r2SCAN+rVV10 shifted to the HSE06 gap predicts that LiNa2S4Ta in P-42m has an ordinary refractive index at 589 nm of 1.81 and a nc(589 nm) of 1.85.
r2SCAN+rVV10 gives PbTe3 in Im-3m a D(EF) of 0.36 per eV per atom.
DFT-r2SCAN gives Tl2Zn(H2P2O7)2·2H2O in P-1 a VB1–VB2 splitting of 0.07 eV.
DFT-r2SCAN predicts that MoN2OSr in Pmc21 has a ⟨q_Bader⟩(Sr) of 1.60 e, a ⟨q_Bader⟩(Mo) of 2.38 e, a ⟨q_Bader⟩(O) of -1.26 e and a ⟨q_Bader⟩(N) of -1.36 e.
r2SCAN+rVV10 predicts that KMnRbS3 in P-1 has a ⟨q_Bader⟩(Rb) of 0.82 e, a ⟨q_Bader⟩(K) of 0.83 e, a ⟨q_Bader⟩(Mn) of 1.17 e and a ⟨q_Bader⟩(S) of -0.94 e.
r2SCAN+rVV10 predicts that MnNa2S4Sn in C2 has a volume of 22.8 Å^3/atom.
DFT-HSE06 predicts that Co9Cu3O16 in C222 has a size of the largest magnetic moment inside any cobalt atomic sphere of 2.48 μB and a size of the largest magnetic moment inside any copper atomic sphere of 0.75 μB.
DFT-r2SCAN gives Rh2TiZn in P4/mmm a R at λ = 450 nm of 62 %, a R at λ = 550 nm of 56 %, a R at λ = 633 nm of 55 % and a R at λ = 650 nm of 55 %.
DFT-r2SCAN gives ε-CFe2 in P-31m an ε2^inter(3 eV) of 15 and an ε2^inter(5 eV) of 9.2.
DFT-r2SCAN gives Ti4V2In5 in P2/m a volume of 18.9 Å^3/atom.
r2SCAN+rVV10 gives BiMg2Sn in Cmcm a shortest Mg–Sn bond length of 2.99 angstrom and a shortest Mg–Bi bond length of 3.14 angstrom.
DFT-r2SCAN gives Al2Ga8La3Ni in Pmmm a ρλ along the worst axis of 81.0 ×10⁻¹⁶ Ω m².
DFT-r2SCAN predicts that AlInN2Sc4 in P-6m2 has a D(EF) of 0.52 per eV per atom.
DFT-r2SCAN gives N3NiSr in C2/m a VB1–VB2 splitting of 0.28 eV.
r2SCAN+rVV10 gives Cl2Cs2I4Nb in I4/mmm a shortest Nb–Cl bond length of 2.36 angstrom, a shortest Nb–I bond length of 2.85 angstrom and a shortest Cs–I bond length of 3.89 angstrom.
r2SCAN+rVV10 predicts that NpRbS3 in Pm-3m has an occupation n_4p per Rb atom of 6.0, a normalized first moment of the occupied Rb 4p projected density of states about EF of -10.33 eV, an occupation n_6d per Np atom of 2.6, an occupation n_5f per Np atom of 3.9, a normalized first moment of the occupied Np 5f projected density of states about EF of -1.50 eV and an occupation n_3p per S atom of 4.4.
r2SCAN+rVV10 predicts that SbSe4Y5 in Immm has a volume-normalised absorption cross-section of a small spherical particle in water over 400–700 nm of 28 μm²/μm³ and a volume-normalised absorption cross-section of a small spherical particle in water over 700–1350 nm of 17 μm²/μm³.
r2SCAN+rVV10 predicts that C14H16N2NiO6 in P21/c has an occupation n_2p per C atom of 2.7, an occupied C 2p band centre relative to the VBM of -5.78 eV, an occupation n_2p per O atom of 4.8 and an occupied O 2p band centre relative to the VBM of -4.37 eV.
DFT-r2SCAN gives As2AuTi6 in P-62m an ε2^inter(3 eV) of 17 and an ε2^inter(5 eV) of 7.0.
DFT-r2SCAN predicts that As3Ba5ClO12 apatite has an electron effective mass of 0.47 m0.
DFT-r2SCAN predicts that P2Pd3S8 in P-3m1 has a r2SCAN band gap without spin-orbit coupling of 1.70 eV. In experiments on it, the optical gap is 2.2 eV (trigonal, approximate).
DFT-r2SCAN predicts that Au2CuSn in R3m has an electronic density of states N(EF) with SO coupling of 0.32 per eV per atom.
DFT-r2SCAN predicts that Ba3Ca2Sr4 in C2/m has a D(EF) of 0.85 per eV per atom.
r2SCAN+U predicts that Ge2O6VZn in P21/c has an energy above hull (E_hull) of 76 meV atom⁻¹ and a theoretical density of 5.04 g/cm3.